First-principles data

At the DFT-r2SCAN level, Mo2Al [I4/mmm] shows a near-Fermi-level density of states (DOS, window half-width ≈ 0.2 eV) of 0.770 states/eV per atom, an avg. Fermi velocity vF of 3.565 10⁵ m/s, an isotropically averaged Drude plasma energy of 4.901 eV, an intraband plasma frequency ωp (E ∥ ab) of 4.632 eV, a c-axis Drude plasma frequency of 5.398 eV and a mean ρ0 × λ over crystal directions of 9.259 10⁻¹⁶ Ω m².

According to PET-MAD-S 1.6 (machine-learned potential), Mg4La [I4/m, No. 87] has a G_Hill of 20.33 GPa, a VRH-averaged elastic modulus E of 51.06 GPa, an elastic constant C11 of 61.46 GPa, an elastic constant C12 of 25.06 GPa, an elastic constant C13 of 16.50 GPa and an elastic constant C33 of 74.66 GPa.

According to r2SCAN+rVV10, Zn2TiGeO6 [R3, No. 146] has a volume of 9.8 Å^3/atom.

At the DFT-PBEsol level, Pd2SSe [P-4m2, No. 115] shows a θD from elastic constants of 190.9 K.

According to mBJ, Cd2Si2AsP3 [C2] (on the lattice of Cd2Ge2AsP3) has a calculated lowest direct bandgap of 2.058 eV.

According to rVV10, BaSrMg4Au2Ag2 [Amm2, No. 38] has an E_f of -0.46 eV/atom.

According to HSE06+D3(BJ), MgBr2 [P6_3mc, No. 186] has a calculated energy band gap of 5.69 eV. Measurements on MgBr2 (P-3m1) find a band gap of 8.2 eV.

At the AK13 level, AuInS2 [R-3m] (remark: doubtful) shows a hole effective mass (harmonic mean over directions) of 0.760 m_e.